Calculated properties

## [CuCl]3 + Zn(C₂H₅)₂ thermal ALD of Cu on an Cu(111) substrate, doses: 10 Pa for 2 s then 100 Pa for 10 s, with 5 s purges
a mean-field microkinetic model on RPBE//rev-vdW-DF2 (worse than guessing on published processes) results
remark: this model missed its lab check; growth may be false or begin too cold, as the functionals may put it too far downhill; self-limited growth
net growth per cycle (GPC) of Cu at 100 °C: 4.6 atoms/nm²
net growth per cycle (GPC) of Cu at 200 °C: 4.7 atoms/nm²
net growth per cycle (GPC) of Cu at 300 °C: 4.5 atoms/nm²